Within PET-MAD-S 1.6 (machine-learned potential), molybdenum monocarbide [F4̄3m, #216] is found to have a ΔHf of 0.39 eV per atom. Experiment gives MoC (phase not stated) a formation enthalpy of -28.5 kJ/mol (298.15 K).